{"compound": "AlCaIrZn", "space_group": "C2/m", "method": "DFT-r2SCAN", "calculated band gap [eV]": 0.00}
{"compound": "Co₅Fe₂Ni", "space_group": "I4/mmm", "method": "DFT-r2SCAN", "reflectivity (450 nm) [%]": 55, "reflectivity (550 nm) [%]": 62, "reflectivity (633 nm) [%]": 64, "reflectivity (650 nm) [%]": 64}
{"compound": "P₂Pd₈S", "space_group": "C2/m", "method": "DFT-r2SCAN", "L*": 74, "color coordinate a*": 3, "b* value": 1, "chroma in the CIE L*a*b* colour space": 3}
{"compound": "Ag₂Ga₂Mg₄Zn", "space_group": "P1̄", "method": "DFT-r2SCAN", "average Mg Bader charge [e]": 1.51, "average Ag Bader charge [e]": -1.24, "average Zn Bader charge [e]": -0.62, "average Ga Bader charge [e]": -1.48}
{"compound": "Eu₆O₁₂U", "space_group": "R3̄", "method": "DFT-HSE06", "calculated band gap [eV]": 3.20}
{"compound": "Br₃CsInRb", "space_group": "Cmmm", "method": "r²SCAN+rVV10", "shortest In–Br distance [Å]": 3.03, "shortest Rb–Br distance [Å]": 3.56, "shortest Cs–Br distance [Å]": 3.59}
{"compound": "KO₈Rb₃Ru₂", "space_group": "P3̄m1", "method": "DFT-r2SCAN", "highest spin moment in any atom-centred sphere [μB]": 0.79}
{"compound": "Ni5PdSbTe2", "space_group": "I4mm", "method": "DFT-r2SCAN", "plasma frequency ω_p [eV]": 4.11, "rms band velocity at the Fermi level [×10⁵ m/s]": 4.68, "product of resistivity and mean free path [×10⁻¹⁶ Ω m²]": 13.8, "minimum plasma frequency [eV]": 1.56, "highest plasma frequency ω_p in any direction [eV]": 4.91, "resistivity scaling figure of merit ρλ for the best axis [×10⁻¹⁶ Ω m²]": 9.70}